First-principles data

When a perovskite cell of 8 SrTiO3 units with co-substitution of 6 Sr by Y and 6 Ti by Al (1 SQS cell, unstressed, sp. gr. Pm, a_pc ≤ b_pc ≤ c_pc) is calculated with PBEsol on r2SCAN+rVV10 geometries (remark: not checked against measurements), the ⟨Z*_aa⟩ of O is -2.44 e, the average Born dynamical charge of O along b is -2.48 e and the mean O Born charge Z* parallel to the c axis is -2.40 e.